| Formula | Space group | System | Theory | Remark | Result |
|---|---|---|---|---|---|
| Nb2S5(100) slab | C2 | 11.7 Å film | PBE | - | surface energy 0.1 J/m² |
| GeAsSe | - | substitutional In impurity at the Ge site (In_Ge) (site 2 of 2) in a sheet, 1 in 8 | HSE03 | - | calculated largest spacing between adjacent energy levels near the Fermi level 2.179 eV; maximum spin magnetic moment on a single atom 0.142 Bohr magnetons |
| GaAl2As3(010) slab | Imm2 | 6.0 Å film | HSE06@PBE | - | EA 4.7 eV |
| FeO | P42/mmc | (101) surface, 9.9 Å film | PBEsol | not the ground state | magnetic moment per atom 1.5 μB per atom |